Computed values

Ni2CoNaO6 [C2/m, #12] | DFT-r2SCAN | unit-cell parameter a: 4.813 angstrom | unit cell dimension b: 8.337 angstrom | lattice parameter c: 5.820 angstrom | calculated density: 4.373 g/cc | mean NN distance: 1.921 angstrom | angle between the a and c axes of the conventional cell: 106.2 degrees
Mo2C [P-31m], Au substituting for Mo, 16.7% Au | DFT-r2SCAN | unit-cell parameter a: 5.211 angstrom | lattice parameter c: 4.867 angstrom | average distance from the dopant site to its 3 nearest neighbors: 2.409 angstrom | per-atom volume change ΔV/V0: 3.280 %